Formula; System; Functional; Remark; Result
the aqueous cleavage of the Si-N bond of Si(NH2)3-NH2 (a cluster model of silicon nitride) by acid hydrolysis with H3O⁺; 3 further explicit waters, etchant at 1 mol/L, associative path; ωB97M-V/C-PCM//B3LYP-D4; "this method missed its lab check; ωB97M-V's Si-N barriers are far below those from measured etch rates"; "maximum Gibbs energy rise from the reactants or any minimum to a later transition state at 25 °C 35.1 kJ/mol; log10 of the reaction rate per bond in 1/s from the Eyring equation at 25 °C with 1 M etchant 6.6"
aqueous cleavage of the Si-N bond of Si(SiH3)(NH2)2-NHSiH3 (a cluster model of silicon-rich nitride) by H3PO4; with 3 extra explicit water molecules and 1 M etchant, via an associative route; PBE0-D3(BJ)/SMD//B3LYP-D4; "this method missed its lab check; probably overstates the barrier, as another protonated group would leave first; ωB97M-V's Si-N barriers are far below those from measured etch rates"; "maximum Gibbs energy rise from the reactants or any minimum to a later transition state at 25 °C 58.4 kJ/mol; log10 of the reaction rate per bond in 1/s from the Eyring equation at 25 °C with 1 M etchant 2.6"
the aqueous cleavage of the Ga-O bond of Ga(OH)F(H2O)-OGa(OH)2(H2O) (a cluster model of Ga2O3) by OH⁻; 3 further explicit waters, etchant at 1 mol/L, hydrolysis; ωB97M-V/SMD//B3LYP-D4; "this method missed its lab check; the metal has fewer neighbors than in many solids, so may react far more easily than its film; the metal may hold too few waters; ωB97M-V's barriers on metals are below measured ones; forms with a further bridge, which can be much lower, were left out"; "maximum Gibbs energy rise from the reactants or any minimum to a later transition state at 25 °C 22.8 kJ/mol; log10 of the reaction rate per bond in 1/s from the Eyring equation at 25 °C with 1 M etchant 8.8"
aqueous-phase acidic hydrolysis of the silicon–nitrogen bond by H3O⁺ in silicon nitride modeled as the Si(NH2)2F-NH2 cluster; with 3 extra explicit water molecules and 1 M etchant, via an associative route; DLPNO-CCSD(T)/CBS//B3LYP-D4 plus ωB97M-V/SMD solvation; "this method missed its lab check; ωB97M-V's Si-N barriers are far below those from measured etch rates"; "Gibbs free energy barrier at 25 °C (largest rise from the reactants or any preceding minimum, including off-path minima) 52.9 kJ/mol; log10 of the reaction rate per bond in 1/s from the Eyring equation at 25 °C with 1 M etchant 3.5"